{"formula": "ordered Mg0.75Zn0.25GeAs2", "sg": "No. 1", "xc": "HISS", "volume [A^3/atom]": 23.9}
{"formula": "AgNi2Pt3", "sg": "No. 123", "xc": "vdW-DF-C09", "remark": "doubtful: it includes the strain energy of another functional's geometry", "heat of formation [eV atom⁻¹]": -0.04}
{"formula": "Ge2CdS2Te", "sg": "P3m1", "xc": "PET-OMAD-S (machine-learned potential)", "volume [A^3/atom]": 21.6}
{"formula": "ordered Cd0.5Hg0.5S", "sg": "No. 115", "case": "under 8 GPa", "xc": "Stillinger-Weber (force field)", "volume [A^3/atom]": 22.5}
{"formula": "MgCN2", "sg": "R-3m", "xc": "LDA", "volume [A^3/atom]": 10.4}
{"formula": "CsCuSe", "sg": "Cmcm", "case": "-2.4% uniaxial strain along [100]", "xc": "PBE0+SOC", "remark": "without LO-TO splitting", "maximum zone-center phonon frequency (no LO-TO splitting) [1/cm]": 325}
{"formula": "sphalerite-type cadmium telluride", "case": "+2% biaxial strain parallel to (111), zero out-of-plane strain", "xc": "LC-ωPBE", "calculated minimum direct band gap [eV]": 5.802, "expt.": "unstrained CdTe (F-43m): band gap = 1.56 eV (bulk)"}
{"formula": "CdZn8", "sg": "No. 139", "xc": "MACE-MPA-0 (machine-learned potential)", "remark": "without LO-TO splitting", "maximum zone-center phonon frequency (no LO-TO splitting) [1/cm]": 142}
{"formula": "WAl2Cu", "sg": "P4/mmm", "xc": "r2SCAN", "resistivity–mean free path product in the basal plane [10⁻¹⁶ Ω m²]": 8.315, "ρλ product along [001] [10⁻¹⁶ Ω m²]": 8.727}
{"formula": "Al3NiPtRh", "sg": "No. 156", "case": "ε_biax = -4.5% in the (0001) plane", "xc": "MACE-MPA-0 (machine-learned potential)", "volume [A^3/atom]": 13.0}
{"formula": "tribarium silicate", "sg": "No. 215", "xc": "AM05", "average electron effective mass [m0]": 0.41}
{"formula": "Ba2PdCu", "sg": "Amm2", "xc": "AM05", "DOS near E_F (about ±0.2 eV) [states/eV per atom]": 0.682, "Fermi velocity averaged over the Fermi surface [10⁵ m/s]": 4.010}
{"formula": "AlSiTi2", "sg": "No. 123", "xc": "LDA", "calculated band gap [eV]": 0.00}
{"formula": "ordered BaLaCuS2Te0.5Se0.5", "sg": "No. 38", "xc": "vdW-DF2", "volume [A^3/atom]": 30.4}
{"formula": "rubidium hexabromoplatinate", "sg": "No. 225", "case": "cell parameters taken from Rb2PtCl6", "xc": "PBEsol", "mean NN distance [Å]": 2.685, "mean first-shell distance ⟨R⟩ for the Br site [Å]": 2.454}
{"formula": "BaCu2Ga", "sg": "R-3m", "xc": "r2SCAN", "phonon-induced electrical resistivity parallel to the basal plane at 300 K [μΩ cm]": 15.67, "c-axis electron-phonon resistivity at 300 K [μΩ cm]": 143.2, "EPC constant λ": 0.535, "mean free path of electrons at 300 K [nm]": 6.336}
{"formula": "BrClCuLi4N", "sg": "No. 44", "case": "ε_biax = +0.5% in the (010) plane", "xc": "r2SCAN", "static relative permittivity": 9.0}
{"formula": "Cd3SSe4Sn2", "sg": "No. 44", "xc": "optB86b-vdW", "calculated minimum direct band gap [eV]": 1.481}
{"formula": "Ni2PtSi4", "sg": "No. 166", "case": "under 3 GPa", "xc": "r2SCAN+rVV10+SOC", "DOS near E_F (about ±0.2 eV) [states/eV per atom]": 0.252}
{"formula": "AlScSi", "sg": "No. 189", "xc": "AM05", "DOS near E_F (about ±0.2 eV) [states/eV per atom]": 0.433}
{"formula": "Ba4PtP", "sg": "P2/m", "case": "+1% biaxial strain in the (010) plane", "xc": "r2SCAN", "volume [A^3/atom]": 49.6}
{"formula": "ordered LiGa0.5Al0.5O2", "sg": "No. 82", "xc": "HSE06", "length of lattice vector a [Å]": 4.431, "c-axis lattice parameter [Å]": 8.489, "mass density [g cm⁻³]": 3.479, "mean NN distance [Å]": 1.832}
{"formula": "Pb3Pt5", "sg": "No. 65", "xc": "HSE06", "volume [A^3/atom]": 18.7}
{"formula": "AlInRaTe4", "sg": "No. 23", "case": "+2.4% uniaxial deformation along [100]", "xc": "HSEsol", "calculated band gap [eV]": 1.96}
{"formula": "CdO6SiY2", "sg": "No. 148", "case": "cell parameters taken from CdLa2SiO6", "xc": "GW (G0W0 from PBEsol)", "calculated minimum direct band gap [eV]": 5.077}
{"formula": "Ba2O3Sr", "sg": "No. 71", "xc": "LDA", "average electron effective mass [m0]": 0.50}
{"formula": "BIn2P3", "sg": "No. 119", "case": "-1.5% uniaxial deformation along [001]", "xc": "LDA", "calculated band gap [eV]": 0.24}
{"formula": "V4Co4SiGe3", "sg": "P-43m", "xc": "PBEsol", "volume [A^3/atom]": 13.3}
{"formula": "La3LuAu4O4", "sg": "I4mm", "xc": "r2SCAN", "calculated band gap [eV]": 0.25}
{"formula": "W7Ir", "sg": "Pm-3", "xc": "OFR2", "heat of formation [eV atom⁻¹]": 0.03}
{"formula": "CdGeO6Te", "sg": "No. 149", "xc": "LDA", "remark": "doubtful: it includes the strain energy of another functional's geometry", "heat of formation [eV atom⁻¹]": -1.64}
{"formula": "ordered Ag2PbSTe1.5Se0.5", "sg": "No. 1", "xc": "HISS", "remark": "doubtful", "calculated band gap [eV]": 0.39}